| crystal | symmetry | theory | result |
|---|---|---|---|
| Pt-Cd compound Pt3Cd | Cmmm, orthorhombic | DFT (PBE) | net magnetic moment μ 0.00 μB per atom |
| K2CdI2F2 | I4/mmm, tetragonal | vdW-DF-cx | net magnetic moment μ 0.00 μB per atom |
| LiBiZrF8 (lithium bismuth zirconium fluoride) | I-4, tetragonal | PBE0 | net magnetic moment μ 0.00 μB per atom |
| Li-Sr-Pd compound LiSrPd | Immm, orthorhombic | DFT (r2SCAN) | calculated band-gap energy 0.00 eV |
| Th-Cu-Al compound Th4CuAl7 | Fmm2, orthorhombic | DFT (r2SCAN) | crystallographic density Dx 7.06 g/cm^3; signed distance to the hull of all other phases (positive above) 12 meV per atom; cohesive energy (E_coh) 4.86 eV/atom; DOS(EF) 0.41 per eV per atom |
| Pb3O2Se | C2/m | DFT (r2SCAN) | cell volume per atom 27.6 Å³/atom |
| GaN: GaN with 1 Si added and 2 Ga removed, in charge state −2, structure d65035 | - | PBEsol | energy relative to the starting structure -0.49 eV |
| Heusler Fe2VSi | - | DFT (r2SCAN) | maximum local moment m_max 1.45 μB; saturation magnetization 0.00 T; Fermi-level spin polarization magnitude 0.0 %; energy of the lowest non-ferromagnetic order relative to the ferromagnetic state -98 meV per magnetic atom |
| Pt3Pd on Ir(111) at 60 °C and 2000 Pa | - | PBE | energy of the most favorable exchange with the second layer 0.45 eV; O + H activation energy Ea 0.89 eV; activation energy for OH + H 0.31 eV; base-10 logarithm of the cleaning time in seconds 0.56 |
| ScHF | R-3m, rhombohedral | vdW-DF-cx | formation energy from the elements -2.10 eV/atom |
| LiLaSnSb (lithium lanthanum tin antimonide) | P4/nmm, tetragonal | r2SCAN+rVV10 | net magnetic moment μ 0.00 μB per atom |
| WMo7N12 | P1 | DFT (r2SCAN) | net magnetic moment μ 0.00 μB per atom |
| BaLaNi2N2 | Pmc21 | DFT (r2SCAN) | net magnetic moment μ 0.00 μB per atom |
| V6Au6Al2C3 | P-3m1 | DFT (r2SCAN) | net magnetic moment μ 0.00 μB per atom |
| NiGeTe | Pca21 | DFT (r2SCAN) | cell volume per atom 18.6 Å³/atom |
| Cd-doped GaSe (10^18.5 cm⁻³) grown at 900 °C with an anion share of 1 | - | HSE06 defect and phase energies in mass action | dopant supersaturation 0.436 eV |